{"compound": "O vacancy near the amorphous La2O3/amorphous SiO2 interface", "system": "0.5 Å into the a-La2O3 from interface 1", "method": "HSE06", "remark": "one site in one model; shallow levels aren't counted; a nearby site is lower; a lower state of another sort isn't counted; a lower structure may be missing", "stable charge state at the VBM of amorphous La2O3 [e]": 2, "thermodynamically stable charge state for E_F at the a-La2O3 CBM [e]": 0.00}